Simulation summary

| compound | case | method | remark | result |
|---|---|---|---|---|
| bare Ta(110) following oxygen adsorption, 13.0 × 10¹⁴ cm⁻² O added | reaction O(g) → O(surface), 0.92 nm² supercell | RPBE//r²SCAN+rVV10 | r2SCAN+rVV10 missed its lab check | integral reaction energy at this coverage, averaged from zero coverage -7.07 eV |
| hydroxylated (111) surface of bixbyite Y2O3 with 3.1 bridging OH groups per nm², following adsorption of 3.1 HCl per nm² | reaction HCl(g) → HCl(surface, split or whole), 1.94 nm² supercell | r²SCAN+rVV10 | not checked against measurements; a rebuilt layer, which a real surface needn't reach | integral reaction energy at this coverage, averaged from zero coverage -2.47 eV; mean differential reaction energy over the coverage step from 2.1 per nm² to this coverage -2.15 eV |
| H-terminated Si(111) (one H per top Si atom) with 5.2 HCl per nm² adsorbed | reaction HCl(g) → HCl(surface, split or whole), 1.15 nm² supercell | RPBE//r²SCAN+rVV10 | r2SCAN+rVV10 missed its lab check on metals; a rebuilt layer, which a real surface needn't reach | mean differential reaction energy over the coverage step from 3.5 per nm² to this coverage -0.45 eV |
| rearranged, otherwise bare β-Si3N4(0001) slab with H adatoms at an areal density of 18.7 nm⁻² | reaction 1/2 H2(g) → H(surface), 1.50 nm² supercell | rev-vdW-DF2//r²SCAN+rVV10 | not checked against measurements; a rebuilt layer, which a real surface needn't reach; its edge-sharing tetrahedra may be unusually reactive | integral reaction energy at this coverage, averaged from zero coverage -0.67 eV; mean differential reaction energy over the coverage step from 12.0 per nm² to this coverage 0.24 eV |
| pristine rutile GeO2(110) after adsorption of 5.6 HF/nm² | reaction HF(g) → HF(surface, split or whole), 1.07 nm² supercell | (RPA+rSE)@PBEsol//r²SCAN+rVV10 | not checked against measurements; sensitive to the slab's thickness | integral reaction energy at this coverage, averaged from zero coverage -1.53 eV |
| hydroxylated (0001) face of hexagonal-phase La2O3 in a rearranged configuration with OH, after exchanging 7.5 OH per square nanometer for bromine | reaction OH(surface) + HBr(g) → Br(surface) + H2O(g), 1.20 nm² supercell | HSE06//r²SCAN+rVV10 | not checked against measurements; a rebuilt layer, which a real surface needn't reach | mean differential reaction energy over the coverage step from 5.0 per nm² to this coverage -0.96 eV |
| initially bare NbN(100) after replacing 2.6 N per nm² with O | reaction N(surface) + 1/2 O2(g) → O(surface) + 1/2 N2(g), 0.78 nm² supercell | rev-vdW-DF2//r²SCAN+rVV10 | not checked against measurements; a rebuilt layer, which a real surface needn't reach | integral reaction energy at this coverage, averaged from zero coverage -1.70 eV |
| initially bare Cu(100), after adsorbing 7.9 F per nm² | reaction F(g) → F(surface), 1.01 nm² cell | r²SCAN+rVV10 | this method missed its lab check | integral reaction energy at this coverage, averaged from zero coverage -4.12 eV |
| initially bare GaAs(110), after adsorbing 1.5 F per nm² | reaction HF(g) → F(surface) + 1/2 H2(g), 1.35 nm² cell | HSE06//r²SCAN+rVV10 | r2SCAN+rVV10 missed its lab check on metals; a rebuilt layer, which a real surface needn't reach | integral reaction energy at this coverage, averaged from zero coverage -0.17 eV |
| bare Pd(111) following bromine adsorption, 7.6 × 10¹⁴ cm⁻² Br added | reaction Br(g) → Br(surface), 0.79 nm² supercell | rev-vdW-DF2//r²SCAN+rVV10 | r2SCAN+rVV10 missed its lab check; a rebuilt layer, which a real surface needn't reach; its electronic state is in doubt; r2SCAN+rVV10's magnetism here may be an artefact | integral reaction energy at this coverage, averaged from zero coverage -2.60 eV |
| initially bare anatase TiO2(001), after replacing 3.1 O per nm² by 2 Cl each | reaction O(surface) + 2 HCl(g) → 2 Cl(surface) + H2O(g), 1.28 nm² cell | HSE06//r²SCAN+rVV10 | not checked against measurements; a rebuilt layer, which a real surface needn't reach; the starting surface has a lower form | mean differential reaction energy over the coverage step from 1.6 per nm² to this coverage -0.65 eV |
| initially bare rutile SnO2(110), after replacing 0.8 O per nm² by S | reaction O(surface) + 1/2 S2(g) → S(surface) + 1/2 O2(g), 1.29 nm² supercell | r²SCAN+rVV10 | not checked against measurements; sensitive to the slab's thickness | integral reaction energy at this coverage, averaged from zero coverage 0.97 eV |
| (100) face of cubic TaN carrying 5.2 adsorbed hydrogen atoms per nm², with no adsorbates beforehand | reaction 1/2 H2(g) → H(surface), 0.77 nm² supercell | rev-vdW-DF2//r²SCAN+rVV10 | not checked against measurements; r2SCAN+rVV10's magnetism here may be an artefact; the slab may be too thin; the starting surface has a lower form | integral reaction energy at this coverage, averaged from zero coverage -0.28 eV; mean differential reaction energy over the coverage step from 2.6 per nm² to this coverage -0.25 eV |
| diamond(100)-(2×1), with one H on each dimer atom, after replacing 15.8 H per nm² by F | reaction H(surface) + HF(g) → F(surface) + H2(g), 1.01 nm² cell | HSE06//r²SCAN+rVV10 | r2SCAN+rVV10 missed its lab check on metals | integral reaction energy at this coverage, averaged from zero coverage 1.23 eV; mean differential reaction energy over the coverage step from 11.9 per nm² to this coverage 1.59 eV |
| bare W(100) following fluorine adsorption, 2.5 × 10¹⁴ cm⁻² F added | reaction HF(g) → F(surface) + 1/2 H2(g), 0.80 nm² supercell | r²SCAN+rVV10 | this method missed its lab check; r2SCAN+rVV10's magnetism here may be an artefact | integral reaction energy at this coverage, averaged from zero coverage -1.97 eV |
| TiSi2(C54)(001), rearranged from the bare surface, at 5.1 adsorbed Br per nm² | reaction HBr(g) → Br(surface) + 1/2 H2(g), 1.57 nm² supercell | rev-vdW-DF2//r²SCAN+rVV10 | not checked against measurements; a rebuilt layer, which a real surface needn't reach | integral reaction energy at this coverage, averaged from zero coverage -1.94 eV |